1. Rb$_{2}$SnBrCl$_{5}$ (I4mm, no. 107): PBEsol electron effective mass 0.44 m_0
2. MgTeMoO$_{6}$ (P2$_{1}$2$_{1}$2, no. 18): HISS+SOC electron effective mass 1.47 m_0
3. Pt$_{2}$SSe$_{2}$Te (P2$_{1}$, no. 4), two-dimensional structure, 1 layer: rVV10 electron effective mass 0.62 m_0
4. InGaSSe (P3m1), sheet, 2 layers: r2SCAN+D3(BJ) electron effective mass 0.20 m_0
5. NaLi$_{5}$O$_{6}$ (R32, no. 155): OFR2 electron effective mass 0.68 m_0
6. CdAt2 (R-3m), sheet, 1 layer: rVV10 (remark: doubtful) electron effective mass 0.20 m_0
7. Ba$_{3}$PbMg$_{2}$F$_{12}$ (Amm2, no. 38): r2SCAN electron effective mass 1.67 m_0
8. ZnHfN2 (R-3m): PBEsol (remark: doubtful) electron effective mass 0.48 m_0
9. CdHfN2 (P3m1): PBEsol electron effective mass 0.21 m_0
10. Ca$_{2}$CdI$_{6}$ (P-31m, no. 162), two-dimensional structure, 1 layer: rVV10 (remark: doubtful) electron effective mass 0.89 m_0
11. Fr$_{2}$TeS$_{2}$ (Cmc2$_{1}$, no. 36): TASK electron effective mass 0.67 m_0
12. AsSeCl (C2/m, no. 12), two-dimensional structure, 1 layer: r2SCAN electron effective mass 0.54 m_0
13. ZnVO$_{3}$ (Cmcm, no. 63): r2SCAN+rVV10 (remark: doubtful) electron effective mass 1.82 m_0
14. Hf$_{3}$ZrS$_{2}$Se$_{6}$ (Pm, no. 6), two-dimensional structure, 1 layer: TPSS (remark: doubtful) electron effective mass 0.38 m_0
15. B1 yttrium mononitride: r2SCAN electron effective mass 0.21 m_0
16. SnZn$_{3}$S$_{4}$ (P-43m, no. 215): LDA (remark: doubtful: the gap is so narrow that the bands may be inverted) electron effective mass 0.39 m_0
17. Na$_{2}$Li$_{4}$W$_{3}$O$_{12}$ (P-1, no. 2): vdW-DF3-opt2 electron effective mass 0.75 m_0
18. W$_{5}$S$_{7}$Se$_{3}$ (Cm, no. 8), two-dimensional structure, 1 layer: rVV10 electron effective mass 0.33 m_0
19. KAuCl2 (C2/m): GAM electron effective mass 0.65 m_0
20. MgBeSi$_{2}$As$_{2}$P$_{2}$ (C2, no. 5): SCAN electron effective mass 0.37 m_0
21. MgCd4S3TeSe (Pm): r2SCAN electron effective mass 0.16 m_0
22. chalcopyrite AgInS2 (I-42d): PBEsol (remark: doubtful: the gap is so narrow that the bands may be inverted) electron effective mass 0.06 m_0
23. KSrRhH$_{6}$ (F-43m, no. 216): r2SCAN electron effective mass 0.60 m_0
24. Pb6HfO8 (Fm-3m): r2SCAN electron effective mass 0.09 m_0
25. ZrO$_{2}$ (zirconium dioxide) (Pbcn, no. 60): r2SCAN electron effective mass 1.57 m_0
26. Cs$_{2}$MgBr$_{4}$ (I4/mmm, no. 139): SCAN+rVV10 electron effective mass 0.37 m_0
27. B$_{2}$NP (P-4m2, no. 115): BEEF-vdW electron effective mass 0.35 m_0
28. K$_{4}$Ag$_{3}$AuZr$_{2}$S$_{8}$ (C2, no. 5): r2SCAN electron effective mass 0.40 m_0
29. Mg3BN3 (P63/m): PBEsol electron effective mass 0.31 m_0
30. In$_{2}$AlPAs$_{2}$ (I-4m2, no. 119): r2SCAN electron effective mass 0.08 m_0
31. B$_{5}$P$_{2}$AsBi$_{2}$ (P1, no. 1): HSE06 electron effective mass 0.26 m_0
32. BeCdHgS$_{3}$ (P3m1, no. 156): LDA electron effective mass 0.11 m_0